* ScHf2ZrN4 (space group P2/m), neutral vacancy on the zirconium sublattice, 32-atom cell, from the pure elements: r2SCAN+SOC (remark: doubtful: it includes the strain energy of another functional's geometry) formation energy 2.51 eV
* Ge7Si4C (space group Cm), neutral Si vacancy (site 3 of 4), 36-atom cell, from the pure elements: LDA (remark: doubtful: it includes the strain energy of another functional's geometry) formation energy 2.20 eV
* Sr2ZrAlO6 (space group Fm-3m), neutral zirconium antisite on the strontium site, 30-atom cell, from the pure elements: r²SCAN formation energy -3.97 eV
* W3VS7Se (space group Pm), neutral S vacancy (site 1 of 7), 24-atom cell, from the pure elements: r2SCAN+D3(BJ) formation energy 3.34 eV
* Ga2Al6As5Sb3 (space group Cm), neutral arsenic antisite on the gallium site (next to 2 As and 2 Sb), 32-atom cell, from the pure elements: GGA-PBEsol formation energy 1.56 eV
* SrZnSbF (space group P4/nmm), neutral vacancy on the strontium sublattice, 32-atom cell, from the pure elements: r²SCAN (remark: doubtful) formation energy 3.90 eV
* WMo (space group P4/nmm), neutral H interstitial, 32-atom cell, W-rich: r2SCAN+SOC (remark: doubtful: it includes the strain energy of another functional's geometry) formation energy 0.71 eV
* Si11C (space group P-4m2), neutral Si vacancy (site 5 of 6), 48-atom cell, Si-rich: r²SCAN formation energy 3.42 eV
* Ni2AuInSb (space group P3m1), neutral vacancy on the antimony sublattice, 45-atom cell, from the pure elements: LDA (remark: doubtful: it includes the strain energy of another functional's geometry) formation energy 2.87 eV
* SrAg2Al3 (space group P6/mmm), neutral vacancy on the aluminum sublattice, 36-atom cell, from the pure elements: r²SCAN formation energy 1.35 eV
* HfPd2In (space group P4/mmm), neutral Hf-on-In antisite, 32-atom cell, from the pure elements: r2SCAN+rVV10 formation energy 0.16 eV
* Ca2ZrPd9 (space group P4/mmm), neutral zirconium antisite on the calcium site, 24-atom cell, from the pure elements: GGA-PBEsol formation energy -1.69 eV
* Th2Pd2In (space group P4/mbm), neutral thorium antisite on the palladium site, 30-atom cell, from the pure elements: PET-MAD-S 1.6 (machine-learned potential) formation energy 3.17 eV
* Ti3Ta4NbC4 (space group P3m1), neutral titanium antisite on the tantalum site (site 3 of 4), 48-atom cell, from the pure elements: r²SCAN formation energy -0.14 eV
* MgAuIn (space group P-62m), neutral gold antisite on the magnesium site, 27-atom cell, from the pure elements: optB88-vdW (remark: doubtful: it includes the strain energy of another functional's geometry) formation energy 0.68 eV
* ScFe3 (space group R-3m), neutral iron antisite on the scandium site (20-fold site), 36-atom cell, Fe-rich: GGA-PBEsol formation energy 1.94 eV